DFT results

[r²SCAN] wurtzite ZnO with Ti on 2.08% of the cation sites and compensating vacancies on 2.08% of the cation sites, stress-free, one quasi-random Zn46TiO48 cell, uniform polarization reversal through the layered hexagonal structure (remark: the same calculation in r2SCAN+rVV10 missed its lab check; real films switch at far lower fields): intrinsic coercive field from the path's steepest slope (forward) = 16.5 MV/cm, intrinsic coercive field from the path's steepest slope (backward) = 16.4 MV/cm
[GGA-PBEsol] Fe-doped polar orthorhombic HfO₂ (Pca2₁) with Fe on 6.25% of cation sites and charge-compensating vacancies on 1.56% of O sites, zero external stress, one special quasi-random Hf₃₀Fe₂O₆₃ cell, domain-wall-free switching with interchange of the spacer and polar layers (remark: the same calculation in r2SCAN+rVV10 missed its lab check; another path to the same state is lower; real films switch at far lower fields): intrinsic coercive field from the path's steepest slope (forward) = 14.8 MV/cm, intrinsic coercive field from the path's steepest slope (backward) = 12.8 MV/cm
[DFT-LDA] orthorhombic Pca2_1 HfO₂ with Y and Sc on 3.12% and 3.12% of the cation sites and compensating V_O on 1.56% of the O sites, zero pressure, single Hf₃₀YScO₆₃ SQS realization, uniform (no nucleation or domain walls) switching via Pbcm with through-plane O displacement past the cations (remark: the same calculation in r2SCAN+rVV10 missed its lab check; real films switch at far lower fields): intrinsic coercive field from the path's steepest slope (forward) = 19.7 MV/cm, intrinsic coercive field from the path's steepest slope (backward) = 19.6 MV/cm
[r2SCAN+rVV10] polar orthorhombic Hf₀.₅Zr₀.₅O₂ with Ce substituting for 3.12% of the cations, zero pressure, single Zr₁₆Hf₁₅CeO₆₄ SQS realization, uniform (no nucleation or domain walls) switching via Pbcm with through-plane O displacement past the cations (remark: this method missed its lab check; real films switch at far lower fields): intrinsic coercive field from the path's steepest slope (forward) = 15.1 MV/cm, intrinsic coercive field from the path's steepest slope (backward) = 15.1 MV/cm
[r²SCAN] Pca2₁ Hf₀.₅Zr₀.₅O₂ with Y on 12.5% and Nb on 12.5% of the cation sites, zero stress, one Hf₁₂Zr₁₂Y₄Nb₄O₆₄ SQS supercell, coherent switching path through the t-phase (remark: the same calculation in r2SCAN+rVV10 missed its lab check; real films switch at far lower fields): intrinsic coercive field from the path's steepest slope (forward) = 7.3 MV/cm, intrinsic coercive field from the path's steepest slope (backward) = 9.4 MV/cm
[DFT-LDA] wurtzite Al0.83Sc0.17N with compensating vacancies on 4.17% of the cation sites and compensating vacancies on 4.17% of the N sites, stress-free, one quasi-random Al38Sc8N46 cell, uniform polarization reversal through the layered hexagonal structure (remark: the same calculation in r2SCAN+rVV10 missed its lab check; real films switch at far lower fields): intrinsic coercive field from the path's steepest slope (forward) = 11.1 MV/cm, intrinsic coercive field from the path's steepest slope (backward) = 12.2 MV/cm
[r2SCAN+rVV10] wurtzite ZnO with 41.7% Be on the cation sublattice, zero stress, one Zn₂₈Be₂₀O₄₈ SQS supercell, coherent switching path through the planar layered-hexagonal structure (remark: this method missed its lab check; real films switch at far lower fields): intrinsic coercive field from the path's steepest slope (forward) = 30.4 MV/cm, intrinsic coercive field from the path's steepest slope (backward) = 31.6 MV/cm
[r2SCAN+rVV10] wurtzite AlN with 16.7% Gd on the cation sublattice, Al₄₀Gd₈N₄₈ SQS (one configuration), (0001) film strained biaxially by 0%, homogeneous +P to -P or reverse switching through the layered hexagonal structure (remark: this method missed its lab check; real films switch at far lower fields): intrinsic coercive field from the path's steepest slope (forward) = 36.2 MV/cm, intrinsic coercive field from the path's steepest slope (backward) = 35.4 MV/cm
[r2SCAN+rVV10] Pca2₁ ZrO₂ with Y on 6.25% and Ta on 6.25% of the cation sites, (001) film, +2% biaxial strain, Zr₂₈Y₂Ta₂O₆₄ SQS cell, homogeneous polarization switching with polar and spacer layers interchanged (remark: this method missed its lab check; the path passes a structure below both polar states; real films switch at far lower fields): intrinsic coercive field from the path's steepest slope (forward) = 20.4 MV/cm, intrinsic coercive field from the path's steepest slope (backward) = 25.3 MV/cm
[r²SCAN] Sr-doped polar orthorhombic ZrO₂ (Pca2₁) with Sr on 3.12% of cation sites and charge-compensating vacancies on 1.56% of O sites, -2% biaxially strained (111) film, disorder represented by a single Zr₃₁SrO₆₃ SQS, concerted polarization flip via Pbcm as the oxygens pass between cations from one side of their plane to the other (remark: the same calculation in r2SCAN+rVV10 missed its lab check; real films switch at far lower fields): intrinsic coercive field from the path's steepest slope (forward) = 14.2 MV/cm, intrinsic coercive field from the path's steepest slope (backward) = 15.9 MV/cm
[GGA-PBEsol] wurtzite GaN with B on 16.7% of the cation sites, (0001) film at +1% biaxial strain, one quasi-random Ga40B8N48 cell, uniform polarization reversal through the layered hexagonal structure (remark: the same calculation in r2SCAN+rVV10 missed its lab check; real films switch at far lower fields): intrinsic coercive field from the path's steepest slope (forward) = 36.3 MV/cm, intrinsic coercive field from the path's steepest slope (backward) = 35.3 MV/cm
[r2SCAN+rVV10] Y-doped polar orthorhombic HfO₂ (Pca2₁) with Y on 12.5% of cation sites and charge-compensating vacancies on 3.12% of O sites, zero external stress, one special quasi-random Hf₂₈Y₄O₆₂ cell, domain-wall-free switching with interchange of the spacer and polar layers (remark: this method missed its lab check; real films switch at far lower fields): intrinsic coercive field from the path's steepest slope (forward) = 9.5 MV/cm, intrinsic coercive field from the path's steepest slope (backward) = 3.5 MV/cm
[DFT-LDA] wurtzite AlN with Zn on 8.33% of the cation sites and Si on 8.33% of the cation sites, (0001) film at -2% biaxial strain, one quasi-random Al40Zn4Si4N48 cell, uniform polarization reversal through the layered hexagonal structure (remark: the same calculation in r2SCAN+rVV10 missed its lab check; real films switch at far lower fields): intrinsic coercive field from the path's steepest slope (forward) = 46.7 MV/cm, intrinsic coercive field from the path's steepest slope (backward) = 46.8 MV/cm
[r2SCAN+rVV10] wurtzite ZnO with Mg on 66.7% of the cation sites, (0001) film at 0% biaxial strain, one quasi-random Mg32Zn16O48 cell, uniform polarization reversal through the layered hexagonal structure (remark: this method missed its lab check; real films switch at far lower fields): intrinsic coercive field from the path's steepest slope (forward) = 19.3 MV/cm, intrinsic coercive field from the path's steepest slope (backward) = 19.5 MV/cm
[DFT-LDA] wurtzite AlN with 8.33% Yb on the cation sublattice, zero stress, one Al₄₄Yb₄N₄₈ SQS supercell, coherent switching path through the planar layered-hexagonal structure (remark: the same calculation in r2SCAN+rVV10 missed its lab check; real films switch at far lower fields): intrinsic coercive field from the path's steepest slope (forward) = 24.3 MV/cm, intrinsic coercive field from the path's steepest slope (backward) = 24.3 MV/cm
[r2SCAN+rVV10] wurtzite Ga₀.₇₅Sc₀.₂₅N with 8.33% Lu on the cation sublattice, zero stress, one Ga₃₂Sc₁₂Lu₄N₄₈ SQS supercell, coherent switching path through the planar layered-hexagonal structure (remark: this method missed its lab check; real films switch at far lower fields): intrinsic coercive field from the path's steepest slope (forward) = 20.8 MV/cm, intrinsic coercive field from the path's steepest slope (backward) = 20.0 MV/cm
[r²SCAN] polar orthorhombic (Pca21) Hf0.5Zr0.5O2 with Ge on 6.25% of the cation sites and uncompensated vacancies on 1.56% of the O sites, stress-free, one quasi-random Hf15Zr15Ge2O63 cell, uniform polarization reversal with the polar and spacer layers swapping roles (remark: the same calculation in r2SCAN+rVV10 missed its lab check; another path to the same state is lower; real films switch at far lower fields): intrinsic coercive field from the path's steepest slope (forward) = 11.0 MV/cm, intrinsic coercive field from the path's steepest slope (backward) = 13.5 MV/cm
[r2SCAN+rVV10] Fe-doped polar orthorhombic HfO₂ (Pca2₁) with Fe on 12.5% of cation sites and charge-compensating vacancies on 3.12% of O sites, zero pressure, single Hf₂₈Fe₄O₆₂ SQS realization, uniform (no nucleation or domain walls) switching via Pbcm with through-plane O displacement past the cations (remark: this method missed its lab check; includes an atom's hop to another site; real films switch at far lower fields): intrinsic coercive field from the path's steepest slope (forward) = 16.6 MV/cm, intrinsic coercive field from the path's steepest slope (backward) = 14.2 MV/cm
[r²SCAN] Pca2₁ HfO₂ with Lu on 6.25% and Ta on 6.25% of the cation sites, zero external stress, one special quasi-random Hf₂₈Lu₂Ta₂O₆₄ cell, domain-wall-free switching with interchange of the spacer and polar layers (remark: the same calculation in r2SCAN+rVV10 missed its lab check; another path to the same state is lower; real films switch at far lower fields): intrinsic coercive field from the path's steepest slope (forward) = 17.5 MV/cm, intrinsic coercive field from the path's steepest slope (backward) = 18.3 MV/cm
[r2SCAN+rVV10] Co-doped polar orthorhombic Hf₀.₅Zr₀.₅O₂ (Pca2₁) with Co on 6.25% of cation sites and charge-compensating vacancies on 3.12% of O sites, zero pressure, single Hf₁₅Zr₁₅Co₂O₆₂ SQS realization, uniform (no nucleation or domain walls) switching via Pbcm with through-plane O displacement past the cations (remark: this method missed its lab check; real films switch at far lower fields): intrinsic coercive field from the path's steepest slope (forward) = 20.1 MV/cm, intrinsic coercive field from the path's steepest slope (backward) = 13.1 MV/cm
[GGA-PBEsol] polar orthorhombic HfO₂ with Si substituting for 6.25% of the cations, (001) film, +1% biaxial strain, Hf₃₀Si₂O₆₄ SQS cell, homogeneous polarization switching with polar and spacer layers interchanged (remark: the same calculation in r2SCAN+rVV10 missed its lab check; the polar phase is strongly distorted; real films switch at far lower fields): intrinsic coercive field from the path's steepest slope (forward) = 18.6 MV/cm, intrinsic coercive field from the path's steepest slope (backward) = 25.3 MV/cm
[GGA-PBEsol] Ba-doped polar orthorhombic HfO₂ (Pca2₁) with Ba on 3.12% of cation sites and charge-compensating vacancies on 1.56% of O sites, -1% biaxially strained (001) film, disorder represented by a single Hf₃₁BaO₆₃ SQS, concerted polarization flip along the tetragonal pathway (remark: the same calculation in r2SCAN+rVV10 missed its lab check; real films switch at far lower fields): intrinsic coercive field from the path's steepest slope (forward) = 16.8 MV/cm, intrinsic coercive field from the path's steepest slope (backward) = 9.1 MV/cm
[r2SCAN+rVV10] noncentrosymmetric orthorhombic Pca2₁ polymorph of ZrO₂, (001)-oriented film under +2% epitaxial (biaxial) strain, coherent switching by the shift-across (SA) path through Pbcm (remark: this method missed its lab check; real films switch at far lower fields): intrinsic coercive field from the path's steepest slope (forward) = 13.4 MV/cm, intrinsic coercive field from the path's steepest slope (backward) = 13.4 MV/cm
[r²SCAN] polar orthorhombic (Pca21) HfO2 with Sn on 18.8% of the cation sites, stress-free, one quasi-random Hf26Sn6O64 cell, uniform polarization reversal through the tetragonal structure (remark: the same calculation in r2SCAN+rVV10 missed its lab check; the tetragonal structure is distorted; real films switch at far lower fields): intrinsic coercive field from the path's steepest slope (forward) = 19.4 MV/cm, intrinsic coercive field from the path's steepest slope (backward) = 17.6 MV/cm
[GGA-PBEsol] wurtzite GaN with Ca on 16.7% of the cation sites and Zr on 16.7% of the cation sites, stress-free, one quasi-random Ga32Ca8Zr8N48 cell, uniform polarization reversal through the layered hexagonal structure (remark: the same calculation in r2SCAN+rVV10 missed its lab check; real films switch at far lower fields): intrinsic coercive field from the path's steepest slope (forward) = 19.8 MV/cm, intrinsic coercive field from the path's steepest slope (backward) = 20.1 MV/cm
[r²SCAN] polar orthorhombic (Pca21) HfO2 with Zr on 50% of the cation sites, with the dopants filling adjacent cation planes in turn, normal to the polar phase's b axis, stress-free, Hf16Zr16O64 cell, uniform polarization reversal through the tetragonal structure (remark: the same calculation in r2SCAN+rVV10 missed its lab check; real films switch at far lower fields): intrinsic coercive field from the path's steepest slope (forward) = 14.4 MV/cm, intrinsic coercive field from the path's steepest slope (backward) = 14.4 MV/cm
[r2SCAN+rVV10] Al-doped polar orthorhombic ZrO₂ (Pca2₁) with Al on 6.25% of cation sites and charge-compensating vacancies on 1.56% of O sites, -2% biaxially strained (001) film, disorder represented by a single Zr₃₀Al₂O₆₃ SQS, concerted polarization flip along the tetragonal pathway (remark: this method missed its lab check; real films switch at far lower fields): intrinsic coercive field from the path's steepest slope (forward) = 11.8 MV/cm, intrinsic coercive field from the path's steepest slope (backward) = 7.4 MV/cm
[DFT-LDA] Pca2₁ ZrO₂ with Y on 12.5% and Ta on 12.5% of the cation sites, zero pressure, single Zr₂₄Y₄Ta₄O₆₄ SQS realization, uniform (no nucleation or domain walls) switching via Pbcm with through-plane O displacement past the cations (remark: the same calculation in r2SCAN+rVV10 missed its lab check; real films switch at far lower fields): intrinsic coercive field from the path's steepest slope (forward) = 15.0 MV/cm, intrinsic coercive field from the path's steepest slope (backward) = 16.4 MV/cm
[r2SCAN+rVV10] Sr-doped polar orthorhombic HfO₂ (Pca2₁) with Sr on 3.12% of cation sites and charge-compensating vacancies on 1.56% of O sites, zero external stress, one special quasi-random Hf₃₁SrO₆₃ cell, domain-wall-free switching with interchange of the spacer and polar layers (remark: this method missed its lab check; another path to the same state is lower; real films switch at far lower fields): intrinsic coercive field from the path's steepest slope (forward) = 17.4 MV/cm, intrinsic coercive field from the path's steepest slope (backward) = 15.6 MV/cm
[r2SCAN+rVV10] Zn-doped polar orthorhombic Hf₀.₅Zr₀.₅O₂ (Pca2₁) with Zn on 6.25% of cation sites and charge-compensating vacancies on 3.12% of O sites, zero stress, one Hf₁₅Zr₁₅Zn₂O₆₂ SQS supercell, coherent switching path through the t-phase (remark: this method missed its lab check; real films switch at far lower fields): intrinsic coercive field from the path's steepest slope (forward) = 10.6 MV/cm, intrinsic coercive field from the path's steepest slope (backward) = 8.4 MV/cm
[r²SCAN] polar orthorhombic (Pca21) HfO2 with Co on 9.38% of the cation sites and compensating vacancies on 4.69% of the O sites, stress-free, one quasi-random Hf29Co3O61 cell, uniform polarization reversal through the tetragonal structure (remark: the same calculation in r2SCAN+rVV10 missed its lab check; real films switch at far lower fields): intrinsic coercive field from the path's steepest slope (forward) = 7.9 MV/cm, intrinsic coercive field from the path's steepest slope (backward) = 5.7 MV/cm
[r2SCAN+rVV10] wurtzite Al0.75Sc0.25N with In on 12.5% of the cation sites, stress-free, one quasi-random Al30Sc12In6N48 cell, uniform polarization reversal through the layered hexagonal structure (remark: this method missed its lab check; real films switch at far lower fields): intrinsic coercive field from the path's steepest slope (forward) = 19.3 MV/cm, intrinsic coercive field from the path's steepest slope (backward) = 19.0 MV/cm